Calculated properties

We ran DFT-r2SCAN on Ir_Zn in MgZn7Se8 (F-43m) (ordered alloy, Wyckoff position 4b, coordinated by 4 Se at an average distance of 2.47 Å) and found that its r_min(Ir–Se), charge state q = +2 is 2.40 Å, its displacement of Ir from the lattice site in charge state +2 is 0.02 Å, its r_min(Ir–Se), charge state q = +1 is 2.42 Å, its displacement of Ir from the lattice site in charge state +1 is 0.05 Å, its r_min(Ir–Se), charge state q = 0 is 2.51 Å and its displacement of Ir from the lattice site in charge state 0 is 0.01 Å.